First-principles data

SiMe3(NMe2) adsorbed on α-cristobalite SiO2(101) with 4.9 single silanols per nm², intact molecule, surface coverage 0.61 nm^-2
functional: r²SCAN+rVV10
surface preparation energy (distortion to the adsorption geometry): 0.25 eV
adsorbate distortion energy: 0.05 eV
adsorbate-surface interaction energy E_int at the adsorbed geometry: -1.32 eV
nonlocal dispersion contribution to the adsorption energy: -0.38 eV